* SiBr3 (space group R-3), under 2 GPa: r²SCANh computed lowest direct bandgap 5.332 eV